First-principles data

1. AgBaBr<sub>3</sub> (space group Cmcm): r2SCAN+rVV10 net magnetic moment 0.0 μB per atom
2. Sn<sub>2</sub>Cs<sub>3</sub>Sb<sub>2</sub>Br (space group Fmmm): r2SCAN meta-GGA net magnetic moment 0.0 μB per atom
3. V<sub>2</sub>Ta<sub>2</sub>PbO<sub>11</sub> (space group Cm): r2SCAN meta-GGA net magnetic moment 0.0 μB per atom
4. BiLuO<sub>3</sub> (space group R3c): r2SCAN+D4 net magnetic moment 0.0 μB per atom
5. PtZnTeO<sub>6</sub> (space group P321): r2SCAN meta-GGA net magnetic moment 0.0 μB per atom
6. PdRb<sub>3</sub>H<sub>5</sub> (space group P4/mbm): r2SCAN meta-GGA net magnetic moment 0.0 μB per atom
7. LiI (space group P4/nmm): HSE06+D3 net magnetic moment 0.0 μB per atom
8. ThZnTeO<sub>6</sub> (space group P312): r2SCAN meta-GGA net magnetic moment 0.0 μB per atom
9. In<sub>2</sub>PdTe<sub>3</sub> (space group Immm): DFT (PBEsol) net magnetic moment 0.0 μB per atom
10. AuCdSn (space group F-43m): r2SCAN meta-GGA net magnetic moment 0.0 μB per atom
11. Li2InGe (space group Fm-3m): r2SCAN meta-GGA net magnetic moment 0.0 μB per atom
12. YTe5 (space group P4/nmm): r2SCAN+rVV10 net magnetic moment 0.0 μB per atom
13. BaLaSi4 (space group I-4m2): DFT-LDA net magnetic moment 0.0 μB per atom
14. rutile GeO<sub>2</sub>: HSE06 hybrid DFT net magnetic moment 0.0 μB per atom
15. InS (space group C2/m): r2SCAN+rVV10 net magnetic moment 0.0 μB per atom
16. Na<sub>5</sub>Br<sub>4</sub>Cl (space group R-3m): r2SCAN meta-GGA net magnetic moment 0.0 μB per atom
17. ZnTiN2 (space group Pna21): r2SCAN meta-GGA net magnetic moment 0.0 μB per atom
18. AgLi<sub>4</sub>I (space group R-3m): optB86b-vdW net magnetic moment 0.0 μB per atom
19. K2HfO3 (space group Cmc21): r2SCAN+rVV10 net magnetic moment 0.0 μB per atom
20. Ti3Pd2Si3 (space group Cmcm): r2SCAN meta-GGA net magnetic moment 0.0 μB per atom
21. OsThI (space group P-3m1): r2SCAN meta-GGA (remark: the magnetic order is undecided) net magnetic moment 0.0 μB per atom
22. Ti<sub>3</sub>Ba<sub>4</sub>Si<sub>3</sub>O<sub>16</sub> (space group Cmc2<sub>1</sub>): r2SCAN meta-GGA net magnetic moment 0.0 μB per atom
23. MnTc<sub>2</sub>Si (space group Fm-3m): r2SCAN meta-GGA net magnetic moment 0.0 μB per atom
24. Nb<sub>5</sub>Ba<sub>2</sub>O<sub>8</sub>N (space group P4/mmm): r2SCAN meta-GGA net magnetic moment 0.0 μB per atom